Q: What does rev-vdW-DF2 give for an ordered monolayer of the thiol C11H22S (R-SH → RS* + ½ H2, R = undec-10-enyl) on bare Cu(111) substrate (4.55 molecules/nm², 1 per cell) (remark: not checked against measurements; without the metal adatoms that real thiolates bind)?
A: The energy change per molecule on reaction of the gas with the uncoated surface (negative if energy is released) is -1.93 eV and the areal reaction energy ΔE/A (uncoated surface and gas as reference, ΔE < 0 favorable) is -8.8 eV/nm².